DFT results

When NaHgBiBr3Cl3 (P1) is calculated with MACE-MPA-0 (machine-learned potential), the lowest zone-centre optic mode frequency (negative when imaginary) is 21.88 cm-1.